monoclinic SbAsTe3 in P21/m / PET-OMat-S (machine-learned potential) (remark: without LO-TO splitting) / highest zone-center phonon: 190 cm-1